First-principles data

formula, space group, system, method, remark, result, experimental value
AlCu, "R-3m, rhombohedral", -, PBE+rVV10L, -, density of states within about 0.2 eV of the Fermi level 0.325 states/eV per atom; mean Fermi velocity 9.287 10⁵ m/s, -
Ru3Rh, "Pm-3m, cubic", -, PBEsol+D3(BJ)-ATM, doubtful, energy of mixing from Ru and Rh in the Fm-3m structure -11.14 meV/atom, -
BiScSb2Se2Te4, -, sheet, DFT (PBEsol), doubtful, ionization energy 5.54 eV, -
Pb2SSe, P4mm, "Sn substituting for Pb (next to 2 S and 4 Se), 1 in 16", DFT (PBEsol), -, substitution energy 0.19 eV, -
MgSiO3, "R32, rhombohedral", "substitutional Al on the Si site, 1 in every 8 substituted", PET-OMat-S (machine-learned potential), -, substitution energy 0.18 eV, -
rock salt CdS, -, -, DFT (PBEsol), -, shear modulus (Hill average) 38.93 GPa; Young's modulus (Hill average) 101.3 GPa; elastic constant C11 154.9 GPa; elastic constant C12 49.71 GPa; elastic constant C44 31.78 GPa; Poisson's ratio (Hill average) 0.301, "CdS (P63mc): shear modulus = 15 GPa; CdS (hexagonal, P63mc): Young's modulus = 42 GPa (293 K, polycrystal average from single-crystal data), Poisson's ratio = 0.38 (293 K, polycrystal average from single-crystal data)"
GaAlAsSb, "R3m, rhombohedral", "substitutional Ge on the As site, 1 in every 7 substituted", DFT (PBE), -, lattice constant a 4.206 Å; lattice constant c 20.92 Å; mean distance from the doped site to its 4 nearest neighbours 2.488 Å; change in volume per atom -0.044 %, -
TaNbAl6, "C2/m, monoclinic", "(010) facet, 5.7 Å thick film", DFT (PBE), -, density of states within about 0.2 eV of the Fermi level 0.673 states/eV per atom, -
ScGe2SbTe5, P3m1, "Mg substituting for Sc, 1 in 4", rev-vdW-DF2, -, substitution energy 1.77 eV, -
Ga3Ge2, "R-3m, rhombohedral", "neutral Ga vacancy defect (next to 6 Ga and 6 Ge), 35-atom supercell", DFT (PBE), -, density of states within about 0.4 eV of the Fermi level 0.429 states/eV per atom, -
Y3InGa3AlN8, "Pm, monoclinic", -, PET-MAD-S 1.6+D3(BJ) (machine-learned potential), -, transverse speed of sound in a polycrystal 2.938 km/s; elastic Debye temperature 407.7 K, -
NaO3I, "P2_13, cubic", -, PBE+D4, -, hole mass (harmonic mean over directions) 2.386 m_e, -